First-principles data

## Ni substituting for Al at the Σ3 (111)[1-10] symmetric tilt grain boundary in CsCl-type NiAl, with 1.76 solute atoms per square nanometre
r²SCAN results
remark: not checked against measurements
segregation energy from the same sort of site in bulk NiAl (negative if bound) (most stable site): -0.08 eV